gas-phase dissociative ionization e⁻ + MoCl5(SMe) → MoCl5 + SMe⁺ (rearranged) + 2 e⁻; ωB97M-V//ωB97X-D3(BJ) (remark: not checked against measurements; spin-contaminated); thermodynamic energy threshold E_thr at 0 K 8.58 eV
gas-phase dissociative electron attachment e⁻ + RhCp(OH2) → Rh(OH2)⁻ (as loosely held pieces) + Cp; CCSD(T)//ωB97X-D3(BJ) (remark: not checked against measurements); thermodynamic energy threshold E_thr at 0 K 2.44 eV
gas-phase dissociative ionization e⁻ + GeEtCl3 → GeCl3⁺ + C2H5 + 2 e⁻; CCSD(T)//ωB97X-D3(BJ) (remark: not checked against measurements); thermodynamic energy threshold E_thr at 0 K 11.79 eV
dissociative electron attachment to gas-phase TeCl(NiPr₂) yielding Te(NiPr₂)⁻ + Cl; B2GP-PLYP-D3(BJ)//ωB97X-D3(BJ) (remark: not checked against measurements); thermodynamic energy threshold E_thr at 0 K 1.25 eV
gas-phase dissociative ionization e⁻ + Hf(NH2)3(NMe2) → Hf(NH2)3 + NMe2⁺ (rearranged) + 2 e⁻; ωB97M-V//ωB97X-D3(BJ) (remark: not checked against measurements); thermodynamic energy threshold E_thr at 0 K 9.83 eV
the gas-phase dissociative ionization e⁻ + Nb(O)H(OiPr)2 → NbO(OiPr)2 + H⁺ + 2 e⁻; PBE0-D3(BJ)//ωB97X-D3(BJ) (remark: not checked against measurements); thermodynamic energy threshold E_thr at 0 K 16.68 eV
gas-phase ion-pair formation e⁻ + SiMe2(NHtBu) → SiMe(NHtBu)⁺ + CH3⁻ + e⁻; CCSD(T)//ωB97X-D3(BJ) (remark: not checked against measurements); thermodynamic energy threshold E_thr at 0 K 9.47 eV
gas-phase dissociative electron attachment e⁻ + Sc(NMe2)2(OH) → Sc(NMe2)(OH)⁻ + NMe2; CCSD(T)//ωB97X-D3(BJ) (remark: not checked against measurements); thermodynamic energy threshold E_thr at 0 K 3.05 eV
gas-phase ion-pair formation e⁻ + Zr(NHMe)(NMe2)3 → Zr(NHMe)(NMe2)2⁺ + NMe2⁻ + e⁻; r2SCAN-D4//ωB97X-D3(BJ) (remark: not checked against measurements); thermodynamic energy threshold E_thr at 0 K 8.30 eV
gas-phase dissociative ionization e⁻ + SbCl2(OSiMe3) → SbCl(OSiMe3) + Cl⁺ + 2 e⁻; r2SCAN-D4//ωB97X-D3(BJ) (remark: not checked against measurements); thermodynamic energy threshold E_thr at 0 K 16.58 eV
gas-phase dissociative electron attachment e⁻ + V(NtBu)Cl3 → V(NtBu)Cl2 + Cl⁻; r2SCAN-D4//ωB97X-D3(BJ) (remark: not checked against measurements; the double hybrid and the other functionals disagree); thermodynamic energy threshold E_thr at 0 K 0.25 eV
the gas-phase dissociative ionization e⁻ + Y(NH2)(OiPr)2 → Y(NH2)(OiPr)⁺ + OiPr + 2 e⁻; ωB97M-V//ωB97X-D3(BJ) (remark: not checked against measurements); thermodynamic energy threshold E_thr at 0 K 10.27 eV